DFT results

Al substituting for Si in CoPdSi (P4/nmm) (1 in 8) was studied in MACE-MPA-0 (machine-learned potential), where its substitutional energy equals 0.55 eV. Within DFT-LDA, a Pb substitutional on Mo (Pb_Mo) in tetragonal Ta3Mo2 intermetallic (I4/mmm) (1 in 10) (remark: doubtful: it includes the strain energy of another functional's geometry) is found to have a substitutional energy of 1.88 eV. Within DFT-LDA, a Ge substitutional on Si (Ge_Si) in alpha-FeSi2 (1 in 16) (remark: doubtful: it includes the strain energy of another functional's geometry) is found to have a substitutional energy of 0.68 eV. Within GGA-PBEsol, a 2D slab of Mo2S3Te (remark: doubtful) is found to have a CBM depth below vacuum of 4.57 eV. Within r²SCAN, a Re substitutional on Mn (Re_Mn) in tetragonal TiNbMnRu intermetallic (P4mm) (1 in 8) is found to have a lattice parameter a of 3.072 Å, a lattice constant c of 6.147 Å, a mean dopant-site bond length (CN = 8) of 2.661 Å and a ΔV_atom/V_atom of 0.999 %. Within HSE, monoclinic Rb6Li2Ag4Bi3Sb (Cm) is found to have a calculated band-gap energy of 1.09 eV. orthorhombic Zr3NbN3 (zirconium niobium nitride) (Cmcm) was studied in HSE (remark: doubtful: it includes the strain energy of another functional's geometry), where its formation energy per atom equals -1.53 eV per atom. Within PET-OMAD-S (machine-learned potential), trigonal Rb3HCl2 (P-3m1) is found to have an incompressibility of 14 GPa. The neutral Hg vacancy (V_Hg) in tetragonal K2HgSnSe4 (potassium mercury tin selenide) (I-42m) (32-atom cell) was studied in GGA-PBEsol, where its M_tot per cell equals 1.998 Bohr magnetons and its maximum spin magnetic moment on a single atom equals 0.198 Bohr magnetons. Within PBEsol+DMFT, orthorhombic RuPdGa2 intermetallic (Cmmm) is found to have a maximum long-time d-shell magnetic moment in the paramagnetic phase of 0.021 Bohr magnetons, a maximum short-time (τ = 0) d-shell moment of 1.431 Bohr magnetons and a quasiparticle mass enhancement of 1.065. A neutral O interstitial in Mg3Zn4O7 (C2) (28-atom cell, from the pure elements) was studied in vdW-DF (remark: doubtful: it includes the strain energy of another functional's geometry), where its formation enthalpy equals 1.98 eV. Within GGA-PBEsol, a Be substitutional on Ni (Be_Ni) in L12 Ni3Si (1 in 24) is found to have a near-Fermi-level density of states (DOS, window half-width ≈ 0.4 eV) of 0.452 states/eV per atom.